First-principles data

At the PBEsol level, Mo5NbZr2 [C2/m, #12] shows a lowest ω_opt(Γ) (< 0 if imaginary) of 135.9 1/cm, an electron-phonon coupling strength λ of 0.546 and an electronic mean free path ℓ at 300 K of 7.063 nm.
According to SevenNet-0 (machine-learned potential), Pt3Ni2Au [P4/mmm] (at 7.5 GPa) has a lowest ω_opt(Γ) (< 0 if imaginary) of 42.01 1/cm.
According to HSE06, CaSn2S3 [I4/mmm] (+1% uniaxial strain along [100]) has an E_strain of 0.595 meV per atom and a longitudinal stress in uniaxial tension (+) or compression (−) of 0.784 GPa.
According to r2SCAN+rVV10, Br3Cl3LiNa5 [P1, #1] has an average volume per atom of 30 Å³ per atom.
According to PBEsol, ordered Ba0.5Sr0.5Al2S2Se2 [C222, #21] has a longitudinal sound velocity vl (polycrystalline) of 4.172 km/s, a vt (polycrystal) of 2.389 km/s and a θD^el of 268.4 K.
According to MS0, AgCdScTe3 [P1, #1] has an average volume per atom of 34 Å³ per atom.
At the r2SCAN level, CSiSn [Cm, #8] shows a lowest ω_opt(Γ) (< 0 if imaginary) of 80.95 1/cm.
According to MACE-MPA-0+D3(BJ) (machine-learned potential), Ca2LaNbO6 [R-3, #148] (remark: without LO-TO splitting) has a maximum zone-center phonon frequency (no LO-TO splitting) of 724 1/cm.